Compound, Space group, System, Functional, Specific surface energy [J/m²]
tetragonal AlGa2Ta, "I4/mmm, No. 139", "(100) slab, t_film = 7.6 Å", PET-OMAD-S (machine-learned potential), 1.7